PET-OMAD-S+D3(BJ) (machine-learned potential) predicts that a neutral vacant As site (VAs) in CuAu-I-type GaAs$_{0.5}$Sb$_{0.5}$ (32-atom cell, from the pure elements) has a defect formation enthalpy ΔH$_f$ of 2.72 eV.